Computed values

With DFT (r2SCAN), we obtain for N on Si's site with added H near the interface of nitrided SiO2 on 4H-SiC(11-20) (2.3 Å into the 4H-SiC from interface 1) (remark: one site in one model; includes a wider rearrangement of the stack; the passivant doesn't stay bonded at the defect; not checked against measurements) a binding energy (positive if bound) relative to a free H atom (charge 0 before and after) of 3.18 eV, a binding energy (positive if bound) relative to a free H atom (Fermi level at mid-gap of 4H-SiC) of 3.12 eV and a binding energy (positive if bound) relative to a free H atom (Fermi level at the CBM of 4H-SiC) of 3.18 eV.
With rev-vdW-DF2, we obtain for atomic Cl adsorbed on Ni/Si-terminated NiSi(111) precovered with 8.6 CO per nm² (1.16 nm² cell) (remark: the surface itself rearranges; the layer rearranges into a higher form than its reference, and a lower one may exist) a net Bader charge on the adsorbate of -0.71 e, a work function change on adsorption of 0.11 eV and a highest harmonic wavenumber of the adsorbate of 318 cm-1.
With ωB97M(2) with measured sublimation enthalpies and rev-vdW-DF2's formation energy of the solid, we obtain for the reaction Ni(iPr-dad)2(g) + 2 H2(g) + 2 SiH4(g) → NiSi2(s) + 8 C2H4(g) + 4 NH3(g) (iPr-dad: 1,4-diisopropyl-1,4-diazabutadiene) (remark: the same calculation in ωB97M-V missed its lab check) a reaction enthalpy at 298 K of 1.24 eV.
With DFT (LDA), we obtain for Cd-doped BaZrO3 perovskite (1 Cd replacing Ba per 8 f.u.) (σ = 0, SG Pm, apc ≤ bpc ≤ cpc, single-domain, T = 0 K, constant strain) (remark: the same calculation in r2SCAN+rVV10 missed its lab check; the cell is polar, so this may be a frozen ferroelectric's response) a lowest principal static permittivity of 34.3, a middle principal static permittivity of 39.1 and a highest principal static permittivity of 39.4.
Calculations on a tantalum substitutional on zirconium in monoclinic zirconia (charge 0, spin 1/2, about C1 symmetry, nucleus: Zr with 7 O at 2.05 to 2.28 Å, 3.44 Å from the atom with the most spin) with DD-PBE0 on HSE06 geometries (remark: hardly checked against measurements for such a metal; the isotropic part is numerically unsure by about 3 MHz; the isotropic part lacks core polarization) yield an isotropic ⁹¹Zr hyperfine coupling a of -12.9 MHz.
Calculations on the recoil ejection of Hf from the surface of hydroxylated monoclinic HfO2(001), with 7.6 bridging OH per nm², then modified (OH replaced by F: 0.9 per nm²) (outward normal kick, Hf site with 5 Hf-O and 1 Hf-F bonds to the surface, 1.75 Å down from the uppermost atom, 1.06 nm² surface cell at 0 K) with r²SCAN molecular dynamics (remark: not checked against measurements) yield an outward kinetic energy left to the HfFO(OH) once it has escaped (estimated after a recoil of 17.76 eV) of 2.70 eV, an outward kinetic energy left to the HfFO(OH) once it has escaped (estimated after a recoil of 21.22 eV) of 6.62 eV and an outward kinetic energy left to the HfFO(OH) once it has escaped (estimated after a recoil of 35.36 eV) of 19.55 eV.
With RPBE//r²SCAN+rVV10, we obtain for the reaction 1/2 Cl2(g) → Cl(surface) on initially bare In0.5Ga0.5As(110), after adsorbing 11.0 Cl per nm² (1.46 nm² cell) (remark: r2SCAN+rVV10 missed its lab check on metals; a rebuilt layer, which a real surface needn't reach; the alloy is an ordered stand-in) a mean reaction energy (from zero up to this coverage) of -1.28 eV and a mean reaction energy (from 8.2 per nm² up to this coverage) of -1.05 eV.
Calculations on V_O defect in the interface region of a-ZrO2 on a-SiO2 (0.3 Å from interface 2 in a-SiO2, coordinated by 1 Si and 2 Zr) with hybrid DFT (HSE06) (remark: one site in one model; this method missed its lab check) yield an isotropic Si-29 hyperfine coupling of the atom with the most spin (charge state +1) of -652.5 MHz.
Calculations on a C atom (in a molecule with no bond to the surface; bonded to 3 H and C) of intact adsorbed EtCOOH on hydroxylated (0001) surface of α-Al2O3 with a bridging OH density of 15.3 nm⁻² (at a coverage of 0.73/nm²) with r²SCAN ΔSCF on r²SCAN+rVV10 geometries (remark: not checked against measurements) yield a core-level C 1s binding-energy shift (relative to C bonded to 3 H and C in gaseous EtCOOH) of -0.85 eV, an initial-state part of the C 1s shift (relative to C bonded to 3 H and C in gaseous EtCOOH) of -0.24 eV and a final-state (screening) part of the C 1s shift (relative to C bonded to 3 H and C in gaseous EtCOOH) of -0.61 eV.
With rev-vdW-DF2, we obtain for the band of the Si-O stretch of O bonded to Hf and Si (mixed with the O-C stretch of CH3 bonded to O; one mode per cell) at the reacting site after the step O-H* + Hf(OMe)4 → O-Hf(OMe)3* + MeOH on OH-terminated α-cristobalite SiO2(101) with 4.9 single Si-OH groups per nm² (A_cell = 1.6 nm²) (remark: such values missed their lab check in r2SCAN+rVV10; the product may have lower forms) a harmonic wavenumber of 1012 cm-1.
With binary-encounter-Bethe (BEB) theory on G0W0 levels//ωB97X-D3(BJ), we obtain for gaseous OPh (name: phenoxyl radical) (remark: not checked against measurements) an electron-impact ionization rate coefficient (Maxwellian electrons, kT = 2 eV) of 3.7e-16 m³/s, an electron-impact ionization rate coefficient (Maxwellian electrons, kT = 3 eV) of 2.8e-15 m³/s, an electron-impact ionization rate coefficient (Maxwellian electrons, kT = 5 eV) of 1.8e-14 m³/s and an electron-impact ionization rate coefficient (Maxwellian electrons, kT = 10 eV) of 9.7e-14 m³/s.
Calculations on the reaction NiCl* → Ni* + Cl* on Ni-terminated δ-Ni2Si(100) (axes b < a < c) precovered with 15.3 Si per nm² (lateral cell area: 1.05 nm²) with harmonic transition-state theory on rev-vdW-DF2 (remark: this method missed its lab check on clean surfaces' barriers; a bond is so stretched that an adsorbate may be little more than its pieces; the barrier may be far too high, as the path may not begin at the reactant's lowest pose) yield a log10 of the forward rate constant in s⁻¹ (200 °C) of 6.6, a log10 of the forward rate constant in s⁻¹ (300 °C) of 7.6 and a log10 of the forward rate constant in s⁻¹ (400 °C) of 8.3.
Calculations on amorphous In-Ga-Zn-O (In:Ga:Zn = 1:3:6) (no defects introduced) with LAK on r²SCAN geometries (remark: such values missed their lab check, which had only other elements; a learned potential made the glass) yield a mean size of the quadrupole coupling C_Q of ¹¹⁵In (mean over 8 quenched samples) of 205 MHz, a mean size of the quadrupole coupling C_Q of ¹¹⁵In (lowest of 8 quenched samples) of 177 MHz, a mean size of the quadrupole coupling C_Q of ¹¹⁵In (highest of 8 quenched samples) of 260 MHz and a scatter (1σ) of the mean size of the quadrupole coupling C_Q of ¹¹⁵In (over 8 quenched samples) of 31 MHz.
Calculations on Ni in place of Si at the Σ = 5 (310) symmetric tilt grain boundary (tilt axis [001]) in fluorite CoSi2 (solute on the roomiest Si site, 0.89 nm² of boundary per solute atom) with DFT (r2SCAN) (remark: not checked against measurements) yield a segregation energy from a substitutional site in bulk CoSi2 (negative if bound) of -1.57 eV.
With DFT (r2SCAN), we obtain for an O atom (bonded to 3 In and 1 Ga; 3.09 Å from the defect) at an O vacancy with one H 3.6 Å away (charge -1; as H on metal; the missing O was bonded to 3 In and 1 Ga; the metals nearest to the vacant site are Ga at 1.3 Å, In at 1.7 Å, In at 2.6 Å, In at 2.6 Å and In at 3.7 Å) in amorphous ternary oxide containing indium and gallium in a mole ratio of 3 to 1 (remark: such values missed their lab check; a learned potential made the glass; metals trap two of the electrons, and in HSE06 such forms are almost never as stable as charge +1) a quadrupole coupling C_Q of ¹⁷O of -2.71 MHz and a field-gradient asymmetry η of 0.37.
Calculations on In2O3 (Ia-3) with Ce on 6.25% of the In sites (1.9×10²¹ cm⁻³) (periodic array of neutral dopants, site beside 6 O, at the undoped r2SCAN lattice, site symmetry 2, no spin-orbit coupling) with HSE06 on r²SCAN geometries (remark: not checked against measurements; another form is close in energy, and other methods may prefer it; dopant states pin the Fermi level, so the carrier count is an estimate) yield a mean energy of the majority-spin Ce f level in the conduction band (above the valence band edge) of 3.46 eV, a bottom of the majority-spin Ce f level in the conduction band (above the valence band edge) of 3.46 eV, a top of the majority-spin Ce f level in the conduction band (above the valence band edge) of 3.46 eV, a filling of the majority-spin Ce f level in the conduction band of 100 % and a share on Ce of the majority-spin Ce f level in the conduction band of 98 %.
With DFT (r2SCAN), we obtain for Mg on Ga's site next to interstitial F in wurtzite GaN in P63mc (charge 0) a Bader charge of N (one atom 3.3 Å from the defect's centre) of -1.68 e, a Bader charge of Ga (mean over 2 atoms 3.5 Å from the defect's centre) of 1.59 e and a Bader charge of N (mean over 2 atoms 3.5 Å from the defect's centre) of -1.60 e.
With DFT (r2SCAN), we obtain for the V_Si–Ar complex in ZrSi2 (zirconium disilicide) in Cmcm (minimum-energy V_Si site, local environment of Ar: 12 Si, 4 Zr) a shortest Ar-Si distance of 2.85 Å, a shortest Ar-Zr distance of 2.87 Å and a distance of Ar from the nearest ideal Si site (a vacated one) of 0.07 Å.
With hybrid DFT (HSE06), we obtain for an O vacancy with one H 2.5 Å away (charge 0; as H on metal; the missing O was bonded to 3 In; the metals nearest to the vacant site are In at 2.1 Å, In at 2.1 Å, In at 2.2 Å, Zn at 2.9 Å and Ga at 3.5 Å) in a-InGaZnO4 (cooling rate 3 K/ps) (remark: not checked against measurements; a learned potential made the glass; it may ionize in a larger cell) an energy relative to the mean of the two neighbouring charge states (positive if this form is never stable) of 0.74 eV.
With harmonic transition-state theory on optB88-vdW//rev-vdW-DF2, we obtain for the surface reaction MoOCl3_ads → MoCl3_ads + O_ads on Mo(110) with 10.7 × 10¹⁴ cm⁻² of preadsorbed O (lateral cell area: 1.12 nm²) (remark: the same calculation in rev-vdW-DF2 missed its lab check on clean surfaces' barriers; the layer rearranges into a higher form than its reference, and a lower one may exist; an adsorbed state may be short-lived; it may split as it lands; a ligand has nearly left the adsorbed molecule; the layer has a lower arrangement that the search missed; the barrier may be far too high, as the path may not begin at the reactant's lowest pose; only an estimate, as no saddle converged; may be too fast, as any rise to the separated fragments isn't counted) a log10 of the forward rate constant in s⁻¹ (200 °C) of -4.5, a log10 of the forward rate constant in s⁻¹ (300 °C) of -1.5 and a log10 of the forward rate constant in s⁻¹ (400 °C) of 0.6.
With DFT-PBEsol, we obtain for strontium and hafnium co-doped AlN, hexagonal BN-like polymorph with planarity enforced, 8.33% and 8.33% of cation sites respectively (no applied stress, one SQS realization with cell contents Al40Sr4Hf4N48) (remark: not checked against measurements) a lattice constant a of 3.416 Å and a lattice constant c of 4.325 Å.
With ωB97M-V/C-PCM//B3LYP-D4, we obtain for the aqueous cleavage of the Si-Si bond of SiH2(SiH3)-SiH3 (a cluster model of silicon) by F⁻ (no further explicit waters, etchant at 1 mol/L, associative path) (remark: this method missed its lab check; with so few waters the separated reactants lie too high, so the etchant seems too reactive) a Gibbs energy of the intermediate relative to the separated reactants (adduct, 25 °C) of -28.7 kJ/mol and a Gibbs energy of the product complex relative to the separated reactants (25 °C) of 14.7 kJ/mol.
Calculations on an In atom (bonded to 4 O; 2.86 Å from the defect) at an O vacancy with one H 2.7 Å away (charge -1; as H on metal; the missing O was bonded to 1 In, 1 Ga and 1 Zn; the metals nearest to the vacant site are Zn at 1.8 Å, In at 1.8 Å, In at 2.8 Å, In at 2.9 Å and Ga at 3.1 Å) in amorphous In-Ga-Zn oxide (In:Ga:Zn = 4:2:3) with HSE06 on r²SCAN geometries (remark: such values missed their lab check, which had only other elements; a learned potential made the glass; metals trap two of the electrons, and in HSE06 such forms are almost never as stable as charge +1) yield a quadrupole coupling C_Q of ¹¹⁵In of 321 MHz.
With rev-vdW-DF2//r²SCAN+rVV10, we obtain for the ligand transfer F* + BBr3 → Br* + BFBr2, which hands Br to a top Zn atom (originally bonded to 5 F) on (110) surface of ZnF2 (A = 1.65 nm² per surface cell) (remark: not checked against measurements; the product has a lower form) a reaction energy (from the separated reactants to the separated products) of -0.62 eV and a desorption energy of the gaseous product of 0.46 eV.
With transition-state theory with Eckart tunneling on r²SCAN-D4//ωB97X-D3(BJ), we obtain for the gas-phase reaction Si(CH3)2(OCH3)2 + CH3OH → Si(CH3)(OCH3)3 + CH4 (remark: the same calculation in ωB97M-V missed its lab check on rates) a log10 of the rate constant in cm³ molecule⁻¹ s⁻¹ (100 °C, high-pressure limit) of -36.4, a log10 of the rate constant in cm³ molecule⁻¹ s⁻¹ (200 °C, high-pressure limit) of -32.0, a log10 of the rate constant in cm³ molecule⁻¹ s⁻¹ (300 °C, high-pressure limit) of -29.0 and a log10 of the rate constant in cm³ molecule⁻¹ s⁻¹ (400 °C, high-pressure limit) of -26.9.
With DFT (r2SCAN), we obtain for a defect pair of an yttrium substitutional on lanthanum and a zirconium substitutional on lanthanum in hexagonal lanthanum oxide (net charge -1 e) a Bader charge of O (one atom 0.9 Å from the defect's centre) of -1.41 e, a Bader charge of O (one atom 2.0 Å from the defect's centre) of -1.38 e, a Bader charge of O (mean over 2 atoms 2.9 Å from the defect's centre) of -1.40 e, a Bader charge of O (mean over 2 atoms 3.0 Å from the defect's centre) of -1.38 e, a Bader charge of La (mean over 2 atoms 3.1 Å from the defect's centre) of 1.96 e and a Bader charge of O (mean over 2 atoms 3.3 Å from the defect's centre) of -1.45 e.
With r²SCAN on HSE06 geometries, we obtain for a mercury substitutional on silicon in 4H-silicon carbide in P63mc (4H polytype, charge +1, spin 3/2, on the hexagonal site of Si, about C3v symmetry, nucleus: C with 3 Si at 1.86 Å and 1 Hg at 2.19 Å, with the most spin, mean of 4 alike) (remark: in a test radical the isotropic part was over 25% off the all-electron value) an isotropic ¹³C hyperfine coupling a of 20.4 MHz and an axial ¹³C hyperfine coupling b (A∥ = a + 2b) of 12.3 MHz.
With r²SCAN + T-matrix and Boltzmann transport, we obtain for substitutional iridium in germanium-I (charge state q = 0, spin S = 1/2, defect density 1×10²⁰ cm⁻³) (remark: this method missed its lab check; leaves out scattering by the defect's spin or reorientation) a mean phonon-defect scattering rate from the force-constant change alone (0.5 THz) of 0.12 ns⁻¹, a mean phonon-defect scattering rate from the force-constant change alone (1 THz) of 3.0 ns⁻¹, a mean phonon-defect scattering rate from the force-constant change alone (1.5 THz) of 54 ns⁻¹, a mean phonon-defect scattering rate from the force-constant change alone (2 THz) of 61 ns⁻¹, a mean phonon-defect scattering rate from the force-constant change alone (3 THz) of 53 ns⁻¹ and a mean phonon-defect scattering rate from the force-constant change alone (4 THz) of 11 ns⁻¹.
With DFT-PBEsol, we obtain for lithium interfacial diffusion at the coincidence-lattice interface of Rh(111) against Al-terminated Al2O3(0001) in its α phase (surface cell ratio 3:1, misorientation 30°, ε1 = -2.2% and ε2 = -2.2% in Al2O3) (remark: the same calculation in r2SCAN missed its lab check; an idealized interface; the cell's two interfaces act on each other across the thin layer) an energy of the substitutional Li above the most stable state of Li there of 0.19 eV, an energy of the pair of substitutional Li and a vacancy on Rh sites above the most stable state of Li there of 0.59 eV and an energy of the Li interstitial or interstitialcy above the most stable state of Li there of 0.00 eV.
With RPBE//rev-vdW-DF2, we obtain for Ru(acac)3* on Ru(10-15) with 5.9 Al* per nm² (1.69 nm² cell, acac: acetylacetonate) (remark: the same calculation in rev-vdW-DF2 missed its lab check on clean surfaces) an adsorption energy (negative if bound) of 0.31 eV.
With DFT (r2SCAN), we obtain for an In atom (bonded to 4 O; 3.53 Å from the defect) at an O vacancy holding one H (charge +1; as H on metal; the missing O was bonded to 1 In, 1 Ga and 2 Zn; nearest metals Ga at 1.8 Å, Zn at 2.0 Å, In at 2.5 Å, Zn at 2.6 Å and Ga at 3.2 Å) in amorphous In-Ga-Zn-O (In:Ga:Zn = 1:1:4) (remark: not checked against measurements; a learned potential made the glass; without the cell's charged background, about 0.2 eV higher per unit of positive charge; with the core hole its sign may differ) an initial-state In 1s binding-energy shift (relative to its element's mean in the defect-free film) of 0.63 eV and an initial-state In 1s binding-energy shift (relative to the same atom without the defect) of 0.10 eV.
With HSE06-D3(BJ), we obtain for the band of the rock of NH2 bonded to Al (6 modes per cell) at the reacting site before the step N-H* + HfCl4 → N-HfCl3* + HCl on AlN(10-10) surface with each top-layer Al capped by one NH2 and each top-layer N by one H (A_cell = 0.9 nm²) (remark: not checked against measurements; this method's intensities are noisy here, and weak ones by twofold or more) an infrared intensity (per cell, field normal to the surface) of 35 km/mol.